DFT results

## SnAs2S6 (space group R3)
HSE06, with r2SCAN's spin-orbit correction results
computed band-gap energy (Eg) in the PV cell: 1.79 eV

## orthorhombic Ba3WN4 (space group Pbca)
HSE06, with r2SCAN's spin-orbit correction results
computed band-gap energy (Eg) in the PV cell: 2.92 eV

## Ag2I3Cl (space group P-1)
HSE06, with r2SCAN's spin-orbit correction results
computed band-gap energy (Eg) in the PV cell: 1.65 eV

## Ga2GeSe (space group I-42d), light: sun, lifetime: 1, gap: G0W0, bands: semilocal
G0W0@r2SCAN, with r2SCAN's spin-orbit correction results
computed band-gap energy (Eg) in the PV cell: 1.24 eV

## rhombohedral GeP2S6 (space group R3)
HSE06, with r2SCAN's spin-orbit correction results
computed band-gap energy (Eg) in the PV cell: 1.79 eV

## half-Heusler ScRhTe, light: 520, lifetime: 1, gap: G0W0, bands: semilocal
G0W0@r2SCAN, with r2SCAN's spin-orbit correction results
computed band-gap energy (Eg) in the PV cell: 0.71 eV

## trigonal Ge3Se2S (space group P3m1), light: sun, lifetime: 1, gap: HSE06, bands: semilocal
HSE06, with r2SCAN's spin-orbit correction results
computed band-gap energy (Eg) in the PV cell: 0.59 eV

## monoclinic LaBi3S6 (space group P21/m), light: 520, lifetime: 1, gap: HSE06, bands: semilocal
HSE06, with r2SCAN's spin-orbit correction results
computed band-gap energy (Eg) in the PV cell: 1.30 eV

## orthorhombic KGe3As3 (space group Pnma)
HSE06, with r2SCAN's spin-orbit correction results
computed band-gap energy (Eg) in the PV cell: 1.16 eV

## monoclinic TiSn9O20 (space group C2/m)
HSE06, with r2SCAN's spin-orbit correction results
computed band-gap energy (Eg) in the PV cell: 3.28 eV

## monoclinic LaSiTe3 (space group P21/c)
HSE06, with r2SCAN's spin-orbit correction results
computed band-gap energy (Eg) in the PV cell: 1.83 eV